{"formula": "SnS-structured monolayer SnSiSSe with Si and S uppermost and Sn and Se lowermost", "case": "concerted switching of the whole cell at fixed lattice vectors, s the path length through all atomic coordinates", "xc": "r2SCAN+rVV10", "remark": "not checked against measurements; the gap closes away from the polar form, so it's sensitive to the k-mesh", "energy relative to the start at s = 0.29 Å [meV per 4-atom cell]": 159.7, "energy relative to the start at s = 0.61 Å [meV per 4-atom cell]": 296.3, "energy relative to the start at s = 0.91 Å [meV per 4-atom cell]": 256.8, "energy relative to the start at s = 1.22 Å [meV per 4-atom cell]": 420.4, "energy relative to the start at s = 1.58 Å [meV per 4-atom cell]": 635.0, "energy relative to the start at s = 1.94 Å [meV per 4-atom cell]": 911.4}